First-principles data

Crystal	Case	Theory	Remark	Result
otherwise H-covered Si(001)-2×1 with rebonded SB steps	reaction AsH3(g) → AsH2* + H* (dissociative adsorption) at the two atoms of the upper terrace's last dimer (bare Si and bare Si), 4.73 nm² cell	transition-state theory on r²SCAN+rVV10	this method missed its lab check on barriers	log10 of the rate of crossing the barrier in s⁻¹ (from the gas at 1 Torr, per free site, 400 °C) 3.4; log10 of the rate of crossing the barrier in s⁻¹ (from the gas at 1 Torr, per free site, 600 °C) 3.3; log10 of the rate of crossing the barrier in s⁻¹ (from the gas at 1 Torr, per free site, 800 °C) 3.2; log10 of the rate of crossing the barrier in s⁻¹ (from the gas at 1 Torr, per free site, 1000 °C) 3.2; log10 of the rate constant of crossing the barrier in s⁻¹ (from the adsorbed state, 400 °C) 9.8; log10 of the rate constant of crossing the barrier in s⁻¹ (from the adsorbed state, 600 °C) 10.4
α-cristobalite SiO2(101) with 4.9 single silanols per nm²	etch step (*NH)(*O)2SiF + H2O(g) → (*NH)(*O)SiF(OH) + *OH (H2O breaking the Si-O back bond; NH in place of one of the site's O neighbours), 1.63 nm² cell	transition-state theory on HSE06-D3(BJ)//r²SCAN+rVV10 with a ωB97M-V cluster correction	r2SCAN+rVV10 missed its lab check on barriers; a higher saddle may lie on the way	log10 of the rate of crossing the barrier in s⁻¹ (from the gas at 1 Torr, per free site, 25 °C) -19.0; log10 of the rate of crossing the barrier in s⁻¹ (from the gas at 1 Torr, per free site, 250 °C) -10.2; log10 of the rate of crossing the barrier in s⁻¹ (from the gas at 1 Torr, per free site, 600 °C) -5.3; log10 of the rate constant of crossing the barrier in s⁻¹ (from the adsorbed state, 25 °C) -18.5; log10 of the rate constant of crossing the barrier in s⁻¹ (from the adsorbed state, 250 °C) -5.6; log10 of the rate constant of crossing the barrier in s⁻¹ (from the adsorbed state, 600 °C) 1.3
clean Si0.75Ge0.25(001)-(2×1) at the in-plane lattice constant of Si (−1.0% strain)	reaction SiH2Cl2(g) → SiHCl2* + H* (dissociative adsorption; SiHCl2 goes to the Ge atom and H to the Si atom) at the two atoms of one dimer (bare Si and bare Ge), 2.36 nm² supercell	transition-state theory on HSE06-D3(BJ)//r²SCAN+rVV10	r2SCAN+rVV10 missed its lab check on barriers; one random arrangement of the alloy	log10 of the rate of crossing the barrier in s⁻¹ (from the gas at 1 Torr, per free site, 400 °C) 2.1; log10 of the rate of crossing the barrier in s⁻¹ (from the gas at 1 Torr, per free site, 600 °C) 2.0; log10 of the rate of crossing the barrier in s⁻¹ (from the gas at 1 Torr, per free site, 800 °C) 2.0; log10 of the rate of crossing the barrier in s⁻¹ (from the gas at 1 Torr, per free site, 1000 °C) 2.0; log10 of the rate constant of crossing the barrier in s⁻¹ (from the adsorbed state, 400 °C) 8.6; log10 of the rate constant of crossing the barrier in s⁻¹ (from the adsorbed state, 600 °C) 9.4
bare rutile-phase TiO2(110) slab	ligand transfer O* + SO2Cl2 → O-SO2Cl* + Cl*, which hands Cl to a top Ti atom (originally bonded to 5 O), 1.15 nm² supercell	transition-state theory on RPBE//r²SCAN+rVV10	not checked against measurements; a higher saddle may lie on the way; sensitive to the slab's thickness; the barrier may be largely the molecule's release from another site	log10 of the rate of crossing the barrier in s⁻¹ (from the gas at 1 Torr, per free site, 150 °C) -21.7; log10 of the rate of crossing the barrier in s⁻¹ (from the gas at 1 Torr, per free site, 250 °C) -17.4; log10 of the rate of crossing the barrier in s⁻¹ (from the gas at 1 Torr, per free site, 350 °C) -14.4
Si0.5Ge0.5(100)-(2×1) with its dimer atoms each bearing one H	etch step (*Ge)Ge(OH)3 + H2O(g) → *GeH + Ge(OH)4(g) (H2O breaking the last Ge-Ge back bond; once the site has reacted with 2 H2O), 1.22 nm² supercell	transition-state theory on rev-vdW-DF2//r²SCAN+rVV10	r2SCAN+rVV10 missed its lab check on barriers; one random arrangement of the alloy	log10 of the rate of crossing the barrier in s⁻¹ (from the gas at 1 Torr, per free site, 25 °C) -19.0; log10 of the rate of crossing the barrier in s⁻¹ (from the gas at 1 Torr, per free site, 250 °C) -10.2; log10 of the rate of crossing the barrier in s⁻¹ (from the gas at 1 Torr, per free site, 600 °C) -5.4; log10 of the rate constant of crossing the barrier in s⁻¹ (from the adsorbed state, 25 °C) -15.0; log10 of the rate constant of crossing the barrier in s⁻¹ (from the adsorbed state, 250 °C) -3.6; log10 of the rate constant of crossing the barrier in s⁻¹ (from the adsorbed state, 600 °C) 2.4
Ge(110) surface with all other surface sites capped by H	reaction SiH3Cl(g) → SiH3* + Cl* (dissociative adsorption) at two bonded surface atoms (bare Ge and bare Ge), 1.36 nm² supercell	transition-state theory on rev-vdW-DF2//r²SCAN+rVV10	r2SCAN+rVV10 missed its lab check on barriers	log10 of the rate of crossing the barrier in s⁻¹ (from the gas at 1 Torr, per free site, 300 °C) -1.1; log10 of the rate of crossing the barrier in s⁻¹ (from the gas at 1 Torr, per free site, 400 °C) -0.7; log10 of the rate of crossing the barrier in s⁻¹ (from the gas at 1 Torr, per free site, 500 °C) -0.3; log10 of the rate constant of crossing the barrier in s⁻¹ (from the adsorbed state, 300 °C) 6.6; log10 of the rate constant of crossing the barrier in s⁻¹ (from the adsorbed state, 400 °C) 7.3; log10 of the rate constant of crossing the barrier in s⁻¹ (from the adsorbed state, 500 °C) 7.9
β-Si3N4(0001), surface coverage 6.0 NH2 nm⁻² and 6.0 NH nm⁻²	reaction N-Hf(NH2)(NEtMe)2* + NH3 → N-Hf(NH2)2(NEtMe)* + HNEtMe (co-reactant's ligand exchange; following N-H* + Hf(NEtMe)4 → N-Hf(NEtMe)3* + HNEtMe and then N-Hf(NEtMe)3* + NH3 → N-Hf(NH2)(NEtMe)2* + HNEtMe; the grafted Hf is bonded to one NH and one NH2 of the surface), 1.50 nm² supercell	transition-state theory on HSE06-D3(BJ)//r²SCAN+rVV10	r2SCAN+rVV10 missed its lab check on barriers; the products lie above the transition state	log10 of the rate of crossing the barrier in s⁻¹ (from the gas at 1 Torr, per free site, 100 °C) -1.1; log10 of the rate of crossing the barrier in s⁻¹ (from the gas at 1 Torr, per free site, 200 °C) -0.4; log10 of the rate of crossing the barrier in s⁻¹ (from the gas at 1 Torr, per free site, 300 °C) 0.0; log10 of the rate of crossing the barrier in s⁻¹ (from the gas at 1 Torr, per free site, 400 °C) 0.4; log10 of the rate constant of crossing the barrier in s⁻¹ (from the adsorbed state, 100 °C) 2.3; log10 of the rate constant of crossing the barrier in s⁻¹ (from the adsorbed state, 200 °C) 4.4
uncovered Ir(111) surface	reaction H2O → OH* + H* (dissociative adsorption), 1.02 nm² supercell	transition-state theory on RPBE//r²SCAN+rVV10	r2SCAN+rVV10 missed its lab check on barriers	log10 of the rate of crossing the barrier in s⁻¹ (from the gas at 1 Torr, per free site, 100 °C) -8.1; log10 of the rate of crossing the barrier in s⁻¹ (from the gas at 1 Torr, per free site, 200 °C) -5.9; log10 of the rate of crossing the barrier in s⁻¹ (from the gas at 1 Torr, per free site, 300 °C) -4.5; log10 of the rate of crossing the barrier in s⁻¹ (from the gas at 1 Torr, per free site, 400 °C) -3.4
otherwise H-covered 4H-SiC(000-1) with bilayer steps	reaction Si2H6(g) → SiH3* + SiH3* (dissociative adsorption; SiH3 goes to the C atom and SiH3 to the Si atom) at an atom of a step's edge and a top atom bonded to it (bare Si and bare C), 2.62 nm² cell	transition-state theory on ωB97M-V//r²SCAN+rVV10	r2SCAN+rVV10 missed its lab check on barriers	log10 of the rate of crossing the barrier in s⁻¹ (from the gas at 1 Torr, per free site, 1100 °C) 3.2; log10 of the rate of crossing the barrier in s⁻¹ (from the gas at 1 Torr, per free site, 1350 °C) 2.9; log10 of the rate of crossing the barrier in s⁻¹ (from the gas at 1 Torr, per free site, 1600 °C) 2.8